First-principles data

Ru(0001), with a quarter layer of O in hcp hollows (2×2), surface Ru atom (bonded to 9 Ru, and to Br of the adsorbate; 1.2 Å below the adsorbate-free surface's top heavy atom; one of 4 alike) beside reacted SiBr4 (split into Br2Si (on O and Ru) and 2 × Br (on Ru)), coverage 0.99 per nm² by r2SCAN+rVV10 (remark: other products may be lower) → lower end of the Ru–Ru bond-length range 2.56 angstrom, largest bond length d(Ru–Ru) 2.75 angstrom, surface–adsorbate Ru–Br bond length 2.63 angstrom